Compound  Space group  Functional  Result
O31SeSn16  Fmm2  r2SCANh  calculated band gap in the presence of spin-orbit coupling 1.40 eV; crystallographic density Dx 6.94 g/cm^3; energy above the lowest-energy combination of other phases 73 meV/atom
F16Mn24O32Si7Sn  Cm  r2SCAN+U  calculated band gap in the presence of spin-orbit coupling 2.42 eV
Ca16Ge15O48Ti  P-1  r2SCANh  calculated band gap in the presence of spin-orbit coupling 4.07 eV; crystallographic density Dx 5.13 g/cm^3; energy above the lowest-energy combination of other phases 58 meV/atom
AlGa31O48  R3  B3LYP  calculated band gap in the presence of spin-orbit coupling 4.70 eV; crystallographic density Dx 6.23 g/cm^3; energy above the lowest-energy combination of other phases 61 meV/atom